Computed values

Ca₄Cu₃Zn₂As₅ (space group P6₃/mmc) by DFT-r2SCAN => formation energy -0.90 eV/atom
Sc₇In₃ (space group Immm) by DFT-r2SCAN => normalized volume derivative of the magnetic moment, (V/M)(dM/dV) 0.15, B 68.4 GPa
TlVO₂(SO₄)·3H₂O (space group P2₁) by DFT-r2SCAN => electric field gradient (EFG) Vzz at sulfur nuclei -3.07 ×10²¹ V/m², sulfur electric field gradient (EFG) asymmetry parameter 0.27, absolute value of the nuclear quadrupole coupling constant of sulfur 5.14 MHz, highest zero-field quadrupole resonance frequency of the S nuclei 2.60 MHz
Ag₂Au₃Sb (space group Cmmm) by DFT-r2SCAN => CIE L* 86, CIELAB a* 0.00, yellowness (b*) 4, metric chroma C*ab 4